DFT results

hybrid DFT (HSE06) gives PbSnTeSe (No. 8) a calculated band gap of 0.92 eV. DFT (r2SCAN) gives LuCuSi (No. 194) a D(E) averaged from about 0.4 eV below to about 0.4 eV above EF of 0.344 states/eV per atom. DFT-PBEsol predicts that Rh10SnPb (No. 65) (2/2 SL) has an average volume per atom of 14.6 A^3/atom. DFT-PBEsol gives Co8NiPd (No. 59) (2/2 SL) a calculated density of 9.714 g/cm^3, an average nearest-neighbor distance of 2.417 Å, an a-axis lattice constant of 2.502 Å, a unit-cell parameter b of 3.465 Å, a cell length c of 25.11 Å and a mean interatomic distance between nickel and its 12 nearest neighbouring atoms of 2.470 Å. PET-OMAD-S (machine-learned potential) gives MgHfZrIn (Pmmm) (2 + 2 superlattice) a ΔHf of -0.15 eV per atom. DFT (r2SCAN) predicts that Ca2Pt2Al (No. 71) has a D(E) averaged from about 0.4 eV below to about 0.4 eV above EF of 0.395 states/eV per atom. HSE06+D3(BJ) gives a sheet of InSb2Te4 (remark: doubtful) a D(E) averaged from about 0.2 eV below to about 0.2 eV above EF of 0.426 states/eV per atom. DFT-PBEsol predicts that MgFePd2 (Pmmm) (remark: not the ground state) has a net spin moment of 0.85 μB per atom.